Calculated properties

cubic iridium (Ir) (Fm-3m), (111)[11-2] shear superimposed on a constant hydrostatic tensile stress of 2 GPa, other stress components relaxed, stress and strain relative to the hydrostatic state by r²SCAN (remark: past the first instability in r2SCAN) → strain normal to the shear plane at 12.2% shear strain 1.2 %, strain normal to the shear plane at 14% shear strain 1.6 %, strain normal to the shear plane at 15% shear strain 1.9 %, strain normal to the shear plane at 17.5% shear strain 2.6 %
aluminium nitride (AlN) (P63mc), ordered Y-for-Al substitution (1 per 8 Al sites), wurtzite, charge-neutral Al7YN8 supercell, space group P3m1, (10-10)[-12-10] shear, other stress components relaxed by r²SCAN → strain normal to the shear plane at 21% shear strain 3.0 %, strain normal to the shear plane at 24.5% shear strain 3.5 %, strain normal to the shear plane at 28% shear strain 4.0 %
cubic niobium metal (Nb) (Im-3m), pure shear stress on the (123) plane in the [-1-11] direction by r²SCAN (remark: the structure may change to another form before the highest stress) → strain normal to the shear plane at 2.4% shear strain -1.7 %, strain normal to the shear plane at 3.5% shear strain -2.3 %, strain normal to the shear plane at 5.2% shear strain -2.2 %, strain normal to the shear plane at 7% shear strain -1.9 %, strain normal to the shear plane at 10.5% shear strain -1.6 %, strain normal to the shear plane at 14% shear strain -1.1 %
hexagonal carborundum (SiC) (P63mc), 4H phase, sheared along [2-1-10] on (0001), remaining stresses zero by r²SCAN → strain normal to the shear plane at 21% shear strain 0.6 %, strain normal to the shear plane at 24.5% shear strain 0.7 %, strain normal to the shear plane at 28% shear strain 0.7 %, strain normal to the shear plane at 31.5% shear strain 0.7 %, strain normal to the shear plane at 33.2% shear strain 0.6 %, strain normal to the shear plane at 34.1% shear strain 0.6 %
GaN (P63mc), wurtzite structure, in shear on (10-10) along [0001], other stresses relaxed by r²SCAN → strain normal to the shear plane at 21% shear strain -1.9 %, strain normal to the shear plane at 24.5% shear strain -2.5 %, strain normal to the shear plane at 28% shear strain -3.2 %, strain normal to the shear plane at 31.5% shear strain -3.8 %
elemental silicon (Si) (Fd-3m), ordered C-for-Si substitution (1 per 32 Si sites), cell formula Si31C, SG I-43m, charge 0, shear plane (111), shear direction [11-2], other σ_ij = 0 by r²SCAN → strain normal to the shear plane at 21% shear strain 0.0 %, strain normal to the shear plane at 24.5% shear strain -0.1 %, strain normal to the shear plane at 28% shear strain -0.3 %, strain normal to the shear plane at 31.5% shear strain -0.7 %, strain normal to the shear plane at 35% shear strain -1.0 %, strain normal to the shear plane at 38.5% shear strain -1.4 %